Within DFT-r2SCAN, Eu2Pt2O7 (europium platinum oxide) in Fd-3m, no. 227 is found to have an enthalpy of formation of -1.9 eV per atom. A (111)-oriented surface of PdSn2 intermetallic in Fm-3m, no. 225 was studied in DFT-PBEsol, where its γ_surf equals 0.7 J/m^2. Within DFT-HSE06, Cu3Ga3Si5P8S4 in C2 is found to have an atomic volume of 19 Å3/atom. NbVO5 in P4/n was studied in DFT-r2SCAN, where its density ρ equals 4.03 g/cc, its formation energy ΔE_cp relative to the most competing phases equals 7 meV/atom and its cohesive energy equals 6.33 eV per atom. Y4Bi4PdSn7O28 in P1, no. 1 was studied in r2SCANh, where its calculated VBM–CBM gap equals 2.8 eV. Within DFT-r2SCAN, a (01-12)-oriented surface of La2O3 (lanthanum(III) oxide) in R-3c, no. 167 is found to have an IP of 4.0 eV. Cs2Sc6S9 (cesium scandium sulfide) in P-31m, no. 162 was studied in DFT-r2SCAN, where its surface energy of the most stable facet and termination equals 0.25 J/m^2. A (110)-oriented surface of Y3AlO6 (yttrium aluminum oxide) in Cmc21, no. 36 was studied in DFT-r2SCAN (remark: on (110), next to O and Y), where its r²SCAN barrier height E_b for dissociative chemisorption of gaseous H2 equals 0.34 eV, its DFT-r2SCAN reaction barrier for H2 dissociation from the adsorbed molecular precursor equals 0.47 eV, its E_TS(H2 dissociation, r²SCAN) equals 0.34 eV and its r2SCAN dissociative adsorption energy of H2 (adjacent fragments) equals -0.13 eV. Within DFT-r2SCAN, Ti3Sn8GeO16 in C222, no. 21 is found to have a net magnetization of 0.0 Bohr magnetons per atom. Within r2SCANh, Ca23ZrW7PoO48 in P-1 is found to have an atomic volume of 13 Å3/atom. Within r2SCAN+rVV10, the (105) surface of ThRu2Si2 in I4/mmm is found to have a γ_surf of 2.2 J/m^2. Sn2NF in Pccm, no. 49 was studied in r2SCAN+rVV10, where its density ρ equals 5.96 g/cc, its formation energy ΔE_cp relative to the most competing phases equals 150 meV/atom, its cohesive energy equals 3.93 eV per atom and its electronic DOS g(E_F) equals 0.08 per eV per atom. Within RPBE, Sc4Ti15WN20 in P4/m (compare: mixture) is found to have a volume V from the Hammer–Hansen–Nørskov functional (RPBE) of 10.12 Å3/atom and an E_form (GGA-RPBE) of -1.461 eV per atom. LuMgAlSiO6 in Pc was studied in DFT-r2SCAN, where its bulk elastic modulus equals 234 GPa. Within DFT-r2SCAN, Cu2Nb4O11 (copper niobium oxide) in P1, no. 1 is found to have a density ρ of 5.29 g/cc, a formation energy ΔE_cp relative to the most competing phases of 56 meV/atom and a cohesive energy of 6.22 eV per atom. Within DFT-HSE06, BaGeSi5N8 in Pmn21, no. 31 is found to have a calculated direct gap E_g^dir of 4.85 eV, a calculated E_gap with SO coupling of 4.61 eV, a density ρ of 4.18 g/cc and a formation energy ΔE_cp relative to the most competing phases of 18 meV/atom. Within DFT-r2SCAN, the BaSr3HfSnO7S (110) surface in C2/m, no. 12 is found to have a γ_surf of 1.0 J/m^2. Nb3Sb (niobium antimonide) in Pm-3n, no. 223 was studied in DFT-r2SCAN, where its enthalpy of formation equals -0.4 eV per atom. Within DFT-HSE06, KLiCuPO4 in P21, no. 4 is found to have a calculated VBM–CBM gap of 4.5 eV. Within DFT-HSE06, Sr5H2Si2O8 in P21/c, no. 14 is found to have a calculated VBM–CBM gap of 5.3 eV. CsSc3O5 in P-6m2 was studied in DFT-r2SCAN, where its modulus of elasticity in shear equals 54 GPa and its Young's modulus (Y) equals 143 GPa. FeCo3Al2 intermetallic in P4/mmm, no. 123 was studied in DFT-r2SCAN, where its net magnetization equals 0.9 Bohr magnetons per atom. Within r2SCAN+U, PbNi2V2O8 (lead nickel vanadate) in R-3, no. 148 is found to have a net magnetization of 0.0 Bohr magnetons per atom. Within r2SCAN+rVV10, KThIr3Ge3 in P4/nmm is found to have a modulus of elasticity in shear of 37 GPa and a Young's modulus (Y) of 89 GPa. Within DFT-r2SCAN, the Ta5Nb4Mo3B4C8 (001) surface in Amm2, no. 38 is found to have a r²SCAN adsorption energy E_ads of molecularly adsorbed H2O of -0.61 eV. Sc3Ni7B2 (scandium nickel boride) in R-3m, no. 166 was studied in DFT-r2SCAN, where its bulk elastic modulus equals 171 GPa. Within DFT-r2SCAN, Mn5Ga3Ge2 (manganese gallium germanide) in Cmcm, no. 63 (remark: the magnetic order is undecided) is found to have a net magnetization of 0.0 Bohr magnetons per atom. Within DD-RSH-CAM with spin-orbit coupling, LiSr2Zn2As3 (lithium strontium zinc arsenide) in P63/mmc, no. 194 is found to have a calculated VBM–CBM gap of 1.1 eV. Within DFT-r2SCAN, CaScMg7Sn intermetallic in P4/mmm, no. 123 is found to have a net magnetization of 0.0 Bohr magnetons per atom. BaGa2Te4 (barium gallium telluride) in I422, no. 97 was studied in G0W0@r2SCAN (with r2SCAN's spin-orbit coupling added), where its calculated direct QP gap (G₀W₀+SOC) equals 1.89 eV and its lowest direct bandgap relative to the fundamental bandgap (one-shot GW with spin-orbit interaction) equals 0.61 eV. Tl3TaSe4 (thallium tantalum selenide) in I-43m, no. 217 was studied in DFT-r2SCAN, where its enthalpy of formation equals -0.7 eV per atom. Within r2SCAN+rVV10, the RhAs11S12Br12 (101) surface in P1, no. 1 is found to have a γ_surf of 0.1 J/m^2.